Calculated properties

compound; space group; system; functional; result
sinoite (disilicon dinitride oxide); -; +1% uniaxial strain along [100]; GGA-PBE; "maximum distance from Si to its first-shell neighbors 1.743 angstrom; mean lateral strain ε_lat -0.227 %"
ordered NiGe0.25Si0.75; Pm; +1.6% uniaxial strain along [001]; GGA-PBE; "maximum distance from Si to its first-shell neighbors 2.739 angstrom; mean lateral strain ε_lat -0.548 %"
IrNiSi2; Pmn21; -; GGA-PBE; maximum distance from Si to its first-shell neighbors 2.751 angstrom
orthorhombic tridymite (SiO2); C2221; -2% uniaxial strain along [001]; GGA-PBE; maximum distance from Si to its first-shell neighbors 1.625 angstrom
NbTi3Si4; Pmmm; +1.2% biaxial strain in the (001) plane; GGA-PBEsol; "maximum distance from Si to its first-shell neighbors 2.899 angstrom; strain component in the direction normal to (001) -1.216 %"
Ni2Si; Pnma; -3% biaxial strain in the (001) plane; GGA-PBEsol; "maximum distance from Si to its first-shell neighbors 2.544 angstrom; strain component in the direction normal to (001) 3.273 %"
Ti2PtPdSi2; Pmn21; -; r²SCAN; maximum distance from Si to its first-shell neighbors 2.769 angstrom
C54 titanium disilicide; Fddd; at 4 GPa; GGA-PBEsol; "maximum distance from Si to its first-shell neighbors 2.741 angstrom; volume change -2.461 %"
ordered Ge0.5Si0.5O2; Cmmm; +2.4% biaxial strain in the (001) plane; GGA-PBEsol; "maximum distance from Si to its first-shell neighbors 1.856 angstrom; strain component in the direction normal to (001) -1.258 %"
PtNi2GeSi2; Pmm2; at 16 GPa; GGA-PBEsol; "maximum distance from Si to its first-shell neighbors 2.702 angstrom; volume change -7.453 %"
SrHg2Si2; Imm2; -; GGA-PBE; maximum distance from Si to its first-shell neighbors 2.767 angstrom
SnSi4C2Ge3; Cm; -1% uniaxial strain along [001]; GGA-PBEsol; "maximum distance from Si to its first-shell neighbors 2.072 angstrom; mean lateral strain ε_lat 0.176 %"
Ti3PtSi4; Pm; +2% biaxial strain in the (001) plane; GGA-PBEsol; "maximum distance from Si to its first-shell neighbors 2.749 angstrom; strain component in the direction normal to (001) -2.687 %"
orthorhombic PtSi; Pnma; -; GGA-PBE; maximum distance from Si to its first-shell neighbors 2.889 angstrom
ordered Si1.5Ge1.5N4; Pm; -2.4% biaxial strain in the (001) plane; GGA-PBE; "maximum distance from Si to its first-shell neighbors 1.757 angstrom; strain component in the direction normal to (001) 1.758 %"
GeSi2N4; P21/m; -1% biaxial strain in the (010) plane; GGA-PBEsol; maximum distance from Si to its first-shell neighbors 1.749 angstrom
CoNi4Si10; Immm; -1% biaxial strain in the (010) plane; GGA-PBEsol; "maximum distance from Si to its first-shell neighbors 2.749 angstrom; strain component in the direction normal to (010) 1.289 %"
FeB-type titanium monosilicide; -; +3% biaxial strain in the (001) plane; GGA-PBEsol; "maximum distance from Si to its first-shell neighbors 2.758 angstrom; strain component in the direction normal to (001) -1.467 %"
TiVSi4; F222; +1% biaxial strain in the (100) plane; r²SCAN; "maximum distance from Si to its first-shell neighbors 2.780 angstrom; strain component in the direction normal to (100) -0.317 %"
Si4GeC3; Cm; +1.5% uniaxial strain along [010]; GGA-PBE; "maximum distance from Si to its first-shell neighbors 2.111 angstrom; mean lateral strain ε_lat -0.385 %"
MoPt2Si3; Pmc21; -1.5% uniaxial strain along [001]; GGA-PBE; "maximum distance from Si to its first-shell neighbors 2.713 angstrom; mean lateral strain ε_lat 0.386 %"
ordered PtGe0.5Si0.5; Pmc21; -; LDA; maximum distance from Si to its first-shell neighbors 2.940 angstrom
TiGeSi; C2/c; +0.5% uniaxial strain along [100]; GGA-PBE; "maximum distance from Si to its first-shell neighbors 2.862 angstrom; mean lateral strain ε_lat -0.078 %"
CoNi3Si8; Cmmm; -1% uniaxial strain along [001]; GGA-PBE; "maximum distance from Si to its first-shell neighbors 2.727 angstrom; mean lateral strain ε_lat 0.298 %"